{"formula": "Ge5Si3C6", "sg": "Cm", "xc": "GGA-PBEsol", "remark": "without LO-TO splitting", "top optical phonon [cm-1]": 929}
{"formula": "Ba2 Se6 Sn1 Ti1", "sg": "#225", "xc": "DFT-LDA", "shear modulus (Hill average) [GPa]": 23.57, "Young's modulus (Hill average) [GPa]": 62.41, "elastic constant C11 [GPa]": 101.3, "elastic constant C12 [GPa]": 38.06, "elastic constant C44 [GPa]": 19.33, "Poisson's ratio (Hill average)": 0.324}
{"formula": "ordered AlAs0.875Sb0.125", "sg": "#115", "xc": "GFN1-xTB (tight binding)", "bulk modulus [GPa]": 68}
{"formula": "ordered ZnSi0.5Ge0.5N2", "sg": "#7", "xc": "DFT-LDA", "computed band gap [eV]": 2.9}